Computed values

Formula; Symmetry; System; Theory; Remark; Result
SrAu₄Sb; F4̄3m; neutral point defect Sr(Sb), cell size N_atoms = 24; LAK; -; electronic DOS in a window of about ±0.4 eV centered on the Fermi energy 0.215 states/eV per atom
Ti₂In₂N; R3̄m; (101̄1) facet, 5.4 Å thick film; DFT-r2SCAN; -; electronic DOS in a window of about ±0.2 eV centered on the Fermi energy 0.884 states/eV per atom
VRh₂Ga; P4/mmm; (1 1 0) facet, 7.9 Å thick film; DFT (LDA); -; electronic DOS in a window of about ±0.2 eV centered on the Fermi energy 0.828 states/eV per atom
CoPt8; I4/mmm; (100) surface, 12.4 Å film; DFT-PBEsol; -; E_vac − EF 5.33 eV
CsKNaP; P3̄m1; -; DFT-HSE06; -; theoretical lowest direct bandgap 0.755 eV
Ti₂WMoSe₈; Imm2; point defect Cd(Ti), 1-in-4 replacement; DFT (LDA); -; electronic DOS in a window of about ±0.4 eV centered on the Fermi energy 0.305 states/eV per atom
NbNi₂Al₅; I4/mmm; (1 0 0) facet, 7.9 Å thick film; r2SCAN+rVV10; -; E_vac − EF 4.48 eV
FeSi-type RuSi; -; point defect Co(Si), 1-in-16 replacement; DFT-PBEsol; doubtful: the moment doesn't fit the electron count, so bands are partly filled on this k-mesh; "M_tot per cell 1.964 Bohr magnetons; maximum local spin moment 1.471 Bohr magnetons"